When beryllium incorporated on the scandium sublattice in ordered Sc₀.₁₂₅Al₀.₈₇₅N [Cm, No. 8] (chemically ordered alloy) is calculated with DD-RSH-CAM (remark: a lower state may be missing; this method missed its lab check on levels), the emission FWHM at 300 K for electron capture in charge state 0 is 0.73 eV.
We ran RPBE ΔSCF on r2SCAN+rVV10 geometries on a surface Al atom (bonded to 5 Al, and to Cl and Mo of the adsorbate; 1.4 Å above the adsorbate-free surface's top heavy atom; one of 3 alike) beside the adsorbed product of the step MoCl4* → MoCl3* + Cl* (earlier: MoCl5 dissociates at its bond to Cl) on clean Al(111) surface (θ = 0.91 nm⁻²) (remark: its lab check passed, but had no case like this; the product may have lower forms) and found that its BE(Al 2p3/2) relative to the Fermi edge with single-line experimental calibration is 73.05 eV and its XPS chemical shift of Al 2p3/2 from the substrate component is 0.41 eV.